Within r²SCAN, the (100) surface of Sc2Hf3Ir3Cu2Sn2Sb3 (Imm2) is found to have a surface energy per unit area of 1.73 J/m². CuInSi$_{2}$P$_{4}$ (101) (No. 82) was studied in r²SCAN (remark: may be polar), where its surface energy per unit area equals 1.01 J/m². CuInI$_{2}$ (112) (No. 122) was studied in r²SCAN+rVV10, where its surface energy per unit area equals 0.22 J/m². Within r²SCAN, Mo$_{2}$Tc$_{2}$C$_{3}$ (10$\bar{1}$3) (No. 187) is found to have a surface energy per unit area of 3.39 J/m².